{"formula": "InAl3As2Sb2", "sg": "Cmm2", "case": "neutral As vacancy, 32-atom cell, from the pure elements", "xc": "GGA-PBEsol", "ΔE_f [eV]": 3.1}
{"formula": "IrRh2NiAl4", "sg": "R-3m", "case": "neutral vacancy on the Ir sublattice (VIr), 32-atom cell, from the pure elements", "xc": "SevenNet-l3i5 (machine-learned potential)", "ΔE_f [eV]": 1.6}
{"formula": "Ba2AgZn3Sn4", "sg": "P-4m2", "case": "neutral Sn vacancy (site 3 of 3), 30-atom cell, from the pure elements", "xc": "r²SCAN", "ΔE_f [eV]": 1.9}
{"formula": "Zn7S4Te3", "sg": "R3m", "case": "neutral Cu interstitial (Cu_i), 42-atom cell, from the pure elements", "xc": "optPBE-vdW", "remark": "doubtful: it includes the strain energy of another functional's geometry", "ΔE_f [eV]": 2.3}
{"formula": "YAuIn", "sg": "P31m", "case": "neutral Y-on-In antisite, 27-atom cell, from the pure elements", "xc": "GGA-PBEsol", "ΔE_f [eV]": 0.6}
{"formula": "Ba6GaSb2", "sg": "P31m", "case": "neutral native Ga interstitial (Ga_i), 27-atom cell, from the pure elements", "xc": "HSE", "remark": "doubtful: it includes the strain energy of another functional's geometry", "ΔE_f [eV]": -0.6}
{"formula": "In5AlP4Sb2", "sg": "Pmm2", "case": "neutral Sb-on-In antisite (next to 3 P and 1 Sb), 24-atom cell, from the pure elements", "xc": "r²SCAN+D3(BJ)", "ΔE_f [eV]": 2.2}
{"formula": "Zr2N", "sg": "P-3m1", "case": "neutral C interstitial (C_i), 27-atom cell, N-rich", "xc": "PET-MAD-S 1.6 (machine-learned potential)", "ΔE_f [eV]": -2.4}